With r2SCAN+rVV10, we obtain for the reaction WF6 → WF5* + F* at a full inhibitor layer of bis(dimethylamino)dimethylsilane (bound by SiMe2(NMe2)2 → SiC4H12N* + C2H6N*; 1.1 per nm²), less one molecule per cell, on bare TiN(100) slab (slab cell with a surface area of 1.78 nm²) (remark: its electronic state is in doubt) an atoms-in-molecules (AIM) charge of the reacting Ti atom at the transition state of 1.89 e, an atoms-in-molecules (AIM) charge of the reacting W atom at the transition state of 2.46 e and an atoms-in-molecules (AIM) charge of the reacting F atom at the transition state of -0.75 e.